Simulation summary

- amorphous InGaZnO4, O atom (bonded to 1 In, 1 Ga and 2 Zn; 3.72 Å from the defect) at interstitial H (charge -1; as H on metal; nearest metals Ga at 1.6 Å, Ga at 2.6 Å, In at 2.7 Å, Zn at 2.9 Å and Ga at 3.0 Å): HSE06 on r2SCAN geometries (remark: such values missed their lab check; a learned potential made the glass; usually not the lowest form at this charge) quadrupole coupling C_Q of ¹⁷O 1.42 MHz